Computed values

Q: What does r2SCAN + SOC give for KLaO4Si (Pnma)?
A: The spin-splitting energy ΔE (VB) is 0.00 meV, the valence-band linear Rashba/Dresselhaus spin-splitting coefficient is 0.00 eV Å, the energy separation of the spin-split conduction bands is 0.00 meV and the coefficient α of the linear-in-k spin splitting in the conduction band is 0.00 eV Å.

Q: What does r2SCAN + SOC give for silinaite (NaLiSi2O5·2H2O)?
A: The spin-splitting energy ΔE (VB) is 0.00 meV, the valence-band linear Rashba/Dresselhaus spin-splitting coefficient is 0.00 eV Å, the energy separation of the spin-split conduction bands is 0.00 meV and the coefficient α of the linear-in-k spin splitting in the conduction band is 0.00 eV Å.

Task: estimate the r2SCAN + SOC result for KO2Tl (R-3m).
Answer: spin-splitting energy ΔE (VB) 0.00 meV, valence-band linear Rashba/Dresselhaus spin-splitting coefficient 0.00 eV Å, energy separation of the spin-split conduction bands 0.00 meV and coefficient α of the linear-in-k spin splitting in the conduction band 0.00 eV Å

Q: What does r2SCAN + SOC give for NaYSnCl6 (P-31c)?
A: The spin-splitting energy ΔE (VB) is 0.00 meV, the valence-band linear Rashba/Dresselhaus spin-splitting coefficient is 0.00 eV Å, the energy separation of the spin-split conduction bands is 0.00 meV and the coefficient α of the linear-in-k spin splitting in the conduction band is 0.00 eV Å.

Q: What does r2SCAN + SOC give for CaOSZn (Pca21)?
A: The spin-splitting energy ΔE (VB) is 0.00 meV and the energy separation of the spin-split conduction bands is 0.00 meV.

Q: What does r2SCAN + SOC give for C2H6AlCl3Te (Pbcm)?
A: The spin-splitting energy ΔE (VB) is 0.00 meV, the valence-band linear Rashba/Dresselhaus spin-splitting coefficient is 0.00 eV Å, the energy separation of the spin-split conduction bands is 0.00 meV and the coefficient α of the linear-in-k spin splitting in the conduction band is 0.00 eV Å.

Task: estimate the r2SCAN + SOC result for B2O6PbTi (R-3).
Answer: spin-splitting energy ΔE (VB) 0.00 meV, valence-band linear Rashba/Dresselhaus spin-splitting coefficient 0.00 eV Å, energy separation of the spin-split conduction bands 0.00 meV and coefficient α of the linear-in-k spin splitting in the conduction band 0.00 eV Å

Task: estimate the r2SCAN + SOC result for FFrHO3P (P-1).
Answer: spin-splitting energy ΔE (VB) 0.00 meV, valence-band linear Rashba/Dresselhaus spin-splitting coefficient 0.00 eV Å, energy separation of the spin-split conduction bands 0.00 meV and coefficient α of the linear-in-k spin splitting in the conduction band 0.00 eV Å

Q: What does r2SCAN + SOC give for P5Sc (P21/m)?
A: The spin-splitting energy ΔE (VB) is 0.00 meV, the valence-band linear Rashba/Dresselhaus spin-splitting coefficient is 0.00 eV Å, the energy separation of the spin-split conduction bands is 0.00 meV and the coefficient α of the linear-in-k spin splitting in the conduction band is 0.00 eV Å.

Task: estimate the r2SCAN + SOC result for AsF7Sr (P-1).
Answer: spin-splitting energy ΔE (VB) 0.00 meV, valence-band linear Rashba/Dresselhaus spin-splitting coefficient 0.00 eV Å, energy separation of the spin-split conduction bands 0.00 meV and coefficient α of the linear-in-k spin splitting in the conduction band 0.00 eV Å

Task: estimate the r2SCAN + SOC result for K2TlPaS4 (P2/m).
Answer: spin-splitting energy ΔE (VB) 0.00 meV, valence-band linear Rashba/Dresselhaus spin-splitting coefficient 0.00 eV Å, energy separation of the spin-split conduction bands 0.00 meV and coefficient α of the linear-in-k spin splitting in the conduction band 0.00 eV Å

Q: What does r2SCAN + SOC give for BrO3RbU (P21/m)?
A: The spin-splitting energy ΔE (VB) is 0.00 meV, the valence-band linear Rashba/Dresselhaus spin-splitting coefficient is 0.00 eV Å, the energy separation of the spin-split conduction bands is 0.00 meV and the coefficient α of the linear-in-k spin splitting in the conduction band is 0.00 eV Å.